Simulation summary

## amorphous mixed oxide of indium, gallium and zinc in the atomic proportions 1:1:4, Zn atom (bonded to 5 O; to 4 O without the defect; 2.59 Å from the defect) at interstitial H (charge -1; as a hydroxyl; nearest metals Zn at 2.5 Å, In at 2.5 Å, Zn at 2.6 Å, Zn at 2.6 Å and In at 2.7 Å)
LAK on r2SCAN geometries results
remark: such values missed their lab check; a learned potential made the glass; it may ionize in a larger cell; metals trap two of the electrons, and in HSE06 such forms are almost never as stable as charge +1; includes a lasting rearrangement of the glass
C_Q (e²qQ/h) of ⁶⁷Zn: 22.6 MHz

## gas-phase reaction PtI2 → PtI + I
a collision-limit estimate on CCSD(T)//PBE0-D3(BJ) results
remark: not checked against measurements; spin-orbit coupling is treated only roughly; a large T1 diagnostic; the program warned about an electronic state
log10 of an upper bound on the high-pressure rate constant in s⁻¹ at 200 °C: -7.5
log10 of an upper bound on the high-pressure rate constant in s⁻¹ at 300 °C: -3.2
log10 of an upper bound on the high-pressure rate constant in s⁻¹ at 400 °C: -0.2

## GaAs, defect pair of an arsenic-on-gallium antisite defect and substitutional oxygen on the arsenic site ($\mathrm{As_{Ga}}$–$\mathrm{O_{As}}$), ground-state configuration in each charge state
DD-r2SCAN results
lowest eigenvalue of the elastic dipole tensor in charge state -1, with the Fermi level at the VBM (positive for lattice expansion): -14.8 eV
intermediate principal value of the force dipole tensor (elastic dipole, positive for dilation of the crystal) in the -1 charge state, E$_F$ at the valence band top: -6.5 eV
highest elastic dipole principal value for the defect with charge -1, Fermi level at the top of the valence band (expansion positive): 2.1 eV

## hydrogenated amorphous silicon nitride (SiN:H) with 20% H (modelled as Si44N62H26), one CH4 molecule, at one cell's lowest site, centred 2.09 Å from the nearest atom of the undisturbed glass, closest contact H to H 1.94 Å, at rest
r2SCAN+rVV10 results
remark: the glass is a bond-switching model
overall charge on the molecule by Bader partitioning: -0.02 e
maximum bond length in the molecule: 1.092 Å
largest atomic displacement u$_{max}$ (glass atoms only): 0.22 Å
strain energy of the glass network: 0.14 eV